[Ba(NO3)(H2O)8]⁺ dissolved in water, capped square antiprismatic, singlet, ligand bound by 1 O; ligand, in any protonation state: nitrate | B3LYP-D4/C-PCM with no outer waters | distance between barium and the coordinating oxygen of the ligand: 2.890 Å | shortest Ba–OH2 bond length: 2.826 Å | longest Ba–O(aqua) distance: 2.871 Å